First-principles data

| Formula | Case | Method | Remark | Zero-point energy correction to the activation energy for diffusion [eV] |
|---|---|---|---|---|
| an extra O atom in amorphous Ru46W28N26 | mean over cells | r²SCAN | not checked against measurements; the glass itself settled at a site, which makes this unsure; a most stable site has a host atom moved to another place, and a lower one may have been missed; leaves out a cell with no converged saddle; a learned potential made the glass | -0.02 |